First-principles data

According to r2SCAN+rVV10, amorphous Si51Li34Ge15 oxide (remark: a learned potential made the glass; this method failed its lab check; its conductivities tend to be low) has an Allen–Feldman κ at 100 K of 0.445 W m⁻¹ K⁻¹, an Allen–Feldman κ at 150 K of 0.622 W m⁻¹ K⁻¹, an Allen–Feldman κ at 200 K of 0.743 W m⁻¹ K⁻¹, an Allen–Feldman κ at 250 K of 0.829 W m⁻¹ K⁻¹, an Allen–Feldman κ at 400 K of 0.975 W m⁻¹ K⁻¹ and an Allen–Feldman κ at 500 K of 1.03 W m⁻¹ K⁻¹.